Relaxed structures from a DFT study of the gas-phase protolysis SiF3OCH3 + CH3OH → SiF2(OCH3)2 + HF

They can include metastable forms and fragments. Learned potentials proposed many of the starting structures.

A free molecule (2 C, 2 F, 6 H, 2 O and 1 Si atoms, singlet), relaxed in ωB97X-D3(BJ):
13
pbc="F F F"
C -1.685 0.709 -1.508
H -2.711 1.046 -1.714
H -1.306 0.162 -2.387
H -1.047 1.589 -1.326
O -1.723 -0.136 -0.363
Si -0.419 -0.766 0.332
F 0.277 -1.851 -0.602
F -0.884 -1.546 1.628
O 0.654 0.388 0.682
C 1.952 0.141 1.21
H 1.887 -0.274 2.229
H 2.491 1.098 1.249
H 2.513 -0.56 0.57

The products' complex (2 C, 3 F, 7 H, 2 O and 1 Si atoms, singlet), relaxed in ωB97X-D3(BJ):
15
pbc="F F F"
C -2.07 0.388 -1.2
H -2.642 0.524 -2.128
H -2.706 -0.12 -0.458
H -1.76 1.371 -0.815
O -0.924 -0.407 -1.514
Si 0.089 -1.065 -0.471
F 1.135 -1.952 -1.252
F 0.207 2.599 0.167
F -0.635 -2.024 0.566
C 1.806 -0.223 1.426
H 2.676 -0.756 1.013
H 2.137 0.725 1.87
H 1.324 -0.84 2.2
O 0.873 0.086 0.381
H 0.492 1.695 0.217
